Simulation summary

(11-1) AgAuSe surface [C2/m]; the study of adsorption in HSE06 (starting from r2SCAN's structures); ΔE_O* (HSE06) 2.85 eV